Computed values

Within r²SCAN, from the elastic constants, O9Sb4Zn (#13) is found to have a longitudinal sound speed of a polycrystal of 4.96 km/s, a shear sound speed of a polycrystal of 2.61 km/s and a Debye temperature from the elastic constants of 363 K.

Within r²SCAN, from the elastic constants, In2Te (#164) is found to have a longitudinal sound speed of a polycrystal of 2.76 km/s, a shear sound speed of a polycrystal of 1.59 km/s and a Debye temperature from the elastic constants of 159 K.

Within r²SCAN, from the elastic constants, ordered Hg0.8Zn0.2S (#160) is found to have a longitudinal sound speed of a polycrystal of 3.46 km/s, a shear sound speed of a polycrystal of 1.54 km/s and a Debye temperature from the elastic constants of 176 K.

KNbO2(SeO4)·H2O (P21/c) was studied in r²SCAN, from the elastic constants, where its longitudinal sound speed of a polycrystal equals 4.10 km/s, its shear sound speed of a polycrystal equals 2.26 km/s and its Debye temperature from the elastic constants equals 313 K.

Hf3Lu4O12 (#2) was studied in r²SCAN, from the elastic constants, where its longitudinal sound speed of a polycrystal equals 5.49 km/s, its shear sound speed of a polycrystal equals 2.96 km/s and its Debye temperature from the elastic constants equals 421 K.

In the lab, KAlSi3O8 (P-1) shows a longitudinal speed of sound of 5.7 km/s (microcline), a transverse speed of sound of 3260 m/s, or 3.26 km/s (microcline, isotropic average, natural mineral) and a Debye temperature of 551 K (microcline, from elastic constants). Within r²SCAN, from the elastic constants, KAlSi3O8 (P-1) is found to have a longitudinal sound speed of a polycrystal of 6.44 km/s, a shear sound speed of a polycrystal of 3.48 km/s and a Debye temperature from the elastic constants of 457 K.

O13Ti8 (#2) was studied in r²SCAN+U+rVV10, from the elastic constants, where its longitudinal sound speed of a polycrystal equals 8.08 km/s, its shear sound speed of a polycrystal equals 4.08 km/s and its Debye temperature from the elastic constants equals 610 K.

Within r²SCAN, from the elastic constants, NbBO4 (I41/amd) is found to have a longitudinal sound speed of a polycrystal of 9.68 km/s, a shear sound speed of a polycrystal of 5.49 km/s and a Debye temperature from the elastic constants of 868 K.